Computed values

According to PET-OMAD-S (machine-learned potential), K2Na2SiGeAs4 (C2) has an energy of mixing from KNaGeAs2 and KNaSiAs2 in the Ima2 structure of 0.622 meV/atom.